compound; system; theory; remark; result
bare Ta(110); "surface Ta atom (bonded to H and 10 Ta; level with the adsorbate-free surface's top heavy atom; one of 2 alike) beside the adsorbed product of the step NH3 → NH2* + H* (NH3 dissociates at a bond to H), coverage 0.81 per nm²"; r²SCAN ΔSCF on r²SCAN+rVV10 geometries; the product may have lower forms; "BE(Ta 4f7/2) relative to the Fermi edge with single-line experimental calibration 21.94 eV; Ta 4f7/2 chemical shift referenced to the substrate's own Ta 4f7/2 line 0.38 eV; Ta 4f7/2 BE shift from the substrate line (initial-state part only) 0.46 eV; relaxation contribution to the Ta 4f7/2 chemical shift with respect to the substrate peak -0.08 eV"
bare cubic TaN(100), distorted; "surface Ta atom (bonded to 5 N, and to Cl and Ta of the adsorbate; 0.5 Å below the adsorbate-free surface's top heavy atom; one of 2 alike) beside intact adsorbed TaCl5, coverage 0.65 per nm²"; PBEsol ΔSCF on r²SCAN+rVV10 geometries; "its lab check passed, but had no case like this; the thin slab distorts; the surface is metastable, as it has a lower form; the slab is probably too thin, so it may be 0.4 eV off; its calibration, in a metal, may not carry over"; BE(Ta 4f7/2) relative to the Fermi edge with single-line experimental calibration 23.70 eV
Si(111) slab with every first-layer Si singly terminated by H; Ta atom (bonded to 5 F and H) of intact adsorbed TaF5, coverage 0.87 × 10¹⁴ cm⁻²; r²SCAN ΔSCF on r²SCAN+rVV10 geometries; "its lab check passed, but had no case like this; its calibration, in a metal, may not carry over; less sure, as electrons probably drifted into a level that the hole pulls down; less sure for a transition metal in a compound"; Ta 4f7/2 binding energy (referenced to the vacuum level of the adsorbate-free surface, calibrated to one measured line) 33.36 eV